Simulation summary

1L PdSe2 contacted by Pt(100) was studied in r²SCAN+rVV10 (remark: the sheet didn't stay whole), where its unrelaxed work of adhesion equals 2.770 J/m², its monolayer–substrate separation equals 1.977 Å, its WF of the contact equals 5.803 eV and its vacuum-level shift ΔE_vac upon sheet adsorption equals -0.643 eV.